DFT results

| crystal | case | theory | remark | log10 per-collision reaction probability (upper bound, 100 °C, high-pressure limit) | log10 per-collision reaction probability (upper bound, 200 °C, high-pressure limit) | log10 per-collision reaction probability (upper bound, 300 °C, high-pressure limit) | log10 per-collision reaction probability (upper bound, 400 °C, high-pressure limit) |
|---|---|---|---|---|---|---|---|
| gas-phase protolysis Cu(hfac)(cod) + CH3OH → Cu(CH3O)(cod) + Hhfac | Hhfac: hexafluoroacetylacetone (enol), cod: 1,5-cyclooctadiene, hfac: hexafluoroacetylacetonate | collision-limit rate theory on ωB97M-V//ωB97X-D3(BJ) | this method missed its lab check on rates; no saddle was found, and the real rate may be far lower | -19.6 | -15.1 | -12.2 | -10.2 |
| gas-phase ligand exchange between Ni(CH2CHCH2)2 and Ga(CH3)3 to form Ni(CH2CHCH2)(CH3) and Ga(CH2CHCH2)(CH3)2 | - | collision-limit rate theory on ωB97M-V//ωB97X-D3(BJ) | not checked against measurements; no saddle was found, and the real rate may be far lower | -18.0 | -13.7 | -11.0 | -9.0 |